tetragonal SrFeSi$_{4}$O$_{10}$ (space group P4/ncc, tetragonal)
functional: r²SCAN+U
remark: the magnetic order is undecided
largest site-resolved magnetic moment: 3.45 Bohr magnetons
spontaneous magnetization: 0.21 T
energetic preference for ferromagnetism over the lowest-lying alternative ordering: 0.0 meV per magnetic atom